Simulation summary

A two-dimensional crystal of molybdenum(IV) telluride was studied in r2SCAN, where its E_vac − E_CBM equals 3.8 eV. Within PBEsol+D3(BJ), a sheet of InGaTe2 (two layers, turned 180°, Te over Te) (remark: doubtful) is found to have an E_vac − E_CBM of 3.8 eV. A two-dimensional crystal of indium(II) sulfide (180°-twisted bilayer, S-on-In stacking) was studied in HSE06@PBE, where its E_vac − E_CBM equals 4.4 eV. A two-dimensional crystal of tungsten(IV) selenide (2L, parallel orientation, Se eclipsing Se) was studied in rev-vdW-DF2, where its E_vac − E_CBM equals 3.9 eV. A two-dimensional crystal of Ga2TeSe was studied in LDA (remark: doubtful), where its E_vac − E_CBM equals 4.3 eV. A sheet of WSeTe (two layers, turned 180°, Se over a hollow) was studied in vdW-DF-cx (remark: doubtful), where its E_vac − E_CBM equals 3.5 eV. Within PBEsol, a two-dimensional crystal of stannic oxide (180°-twisted bilayer, O-on-Sn stacking) (remark: doubtful) is found to have an E_vac − E_CBM of 6.1 eV. A two-dimensional crystal of SnSb2Se2Te2 (parallel-stacked bilayer, Te on top of Sn) was studied in HSE06@PBE (remark: doubtful: the step to a band edge, which was taken from another method's bands, may not hold here), where its E_vac − E_CBM equals 4.7 eV. A sheet of Sb2SSeTe (two layers, turned 180°, Te over Sb) was studied in PBE+D3 (remark: doubtful), where its E_vac − E_CBM equals 5.5 eV. A two-dimensional crystal of Ga2SeS was studied in PBEsol+D3 (remark: doubtful), where its E_vac − E_CBM equals 3.5 eV. Within PBE, a two-dimensional crystal of In2TeSe (180°-twisted bilayer, Se-on-In stacking) (remark: doubtful) is found to have an E_vac − E_CBM of 4.2 eV. A two-dimensional crystal of indium(II) selenide (2L, parallel orientation, Se eclipsing Se) was studied in optB86b-vdW, where its E_vac − E_CBM equals 4.8 eV. A two-dimensional crystal of InGaS2 (180°-twisted bilayer, S-on-In stacking) was studied in r2SCAN+D3(BJ) (remark: doubtful), where its E_vac − E_CBM equals 4.8 eV. A sheet of CdCl2 (two layers, turned 180°, Cl over Cl) was studied in r2SCAN, where its E_vac − E_CBM equals 3.8 eV. Within PBE+D3, a two-dimensional crystal of Zn2PI (remark: doubtful) is found to have an E_vac − E_CBM of 3.3 eV. Within r2SCAN, a two-dimensional crystal of molybdenum(IV) selenide (bilayer, 180° twist, Se on top of Se) is found to have an E_vac − E_CBM of 4.0 eV. Within LDA, a sheet of SnS2 (two layers, parallel, S over a deeper S) is found to have an E_vac − E_CBM of 5.5 eV. A two-dimensional crystal of tungsten disulphide (double layer, 180° relative rotation, S facing a hollow of the other layer) was studied in PBE+D3(BJ), where its E_vac − E_CBM equals 3.9 eV. A sheet of GaS (two layers, turned 180°, S over Ga) was studied in LDA+SOC, where its E_vac − E_CBM equals 4.2 eV. Within HSE06, a sheet of SbBiSeTe2 (two layers, parallel, Te over Te) (remark: doubtful) is found to have an E_vac − E_CBM of 4.2 eV. A two-dimensional crystal of zirconium(IV) sulfide (parallel-stacked bilayer with S directly above non-interfacial S) was studied in optB88-vdW, where its E_vac − E_CBM equals 5.7 eV. A two-dimensional crystal of ZrSeTe (double layer, 180° relative rotation, Te facing a hollow of the other layer) was studied in r2SCAN (remark: doubtful), where its E_vac − E_CBM equals 5.2 eV. A sheet of BiSbSe3 (two layers, turned 180°, Se over Se) was studied in LDA, where its E_vac − E_CBM equals 5.3 eV. Within PBEsol+D3(BJ)+SOC, a sheet of SnSSe (two layers, turned 180°, Se over S) (remark: doubtful) is found to have an E_vac − E_CBM of 5.8 eV. Within r2SCAN+D3(BJ), a two-dimensional crystal of WSTe (double layer, 180° relative rotation, S facing a hollow of the other layer) (remark: doubtful) is found to have an E_vac − E_CBM of 3.1 eV. Within PBE+D3, a two-dimensional crystal of BiSbTe3 (remark: doubtful) is found to have an E_vac − E_CBM of 4.3 eV. A two-dimensional crystal of hafnium(IV) selenide (2L, parallel orientation, Se eclipsing Se) was studied in LDA, where its E_vac − E_CBM equals 5.9 eV. A sheet of MoS2 (two layers, turned 180°, S over Mo) was studied in PBE, where its E_vac − E_CBM equals 4.2 eV. A two-dimensional crystal of tungsten telluride (double layer, 180° relative rotation, Te facing a hollow of the other layer) was studied in r2SCAN, where its E_vac − E_CBM equals 3.6 eV. A two-dimensional crystal of BiSbSe2Te was studied in r2SCAN+D3(BJ), where its E_vac − E_CBM equals 4.6 eV. A two-dimensional crystal of GeBi2Te4 (parallel-stacked bilayer with Te directly above non-interfacial Te) was studied in PBE, where its E_vac − E_CBM equals 3.9 eV. A two-dimensional crystal of PtSSe (180°-twisted bilayer, Se-on-Pt stacking) was studied in LDA (remark: doubtful), where its E_vac − E_CBM equals 5.6 eV.